Within r2SCAN ΔSCF on r2SCAN+rVV10 geometries, a surface Ru atom (bonded to 9 Ru, and to N of the adsorbate; 1.1 Å below the adsorbate-free surface's top heavy atom) beside intact adsorbed NF3 on Ru(0001) slab with an ordered (2×2) overlayer of O adatoms in threefold hcp positions (¼ monolayer) (coverage 0.99 per nm²) (remark: its lab check passed, but had no case like this; at best metastable, as a reacted form is lower) is found to have a Ru 3d5/2 core-level binding energy (CLBE, Fermi-level reference, aligned to one measured peak) of 279.62 eV, a Ru 3d5/2 core-level shift with respect to the substrate line of -0.37 eV, an initial-state contribution to the Ru 3d5/2 core-level shift relative to the substrate peak of -0.39 eV and a Ru 3d5/2 XPS shift due to final-state effects, measured from the substrate's own peak of 0.02 eV.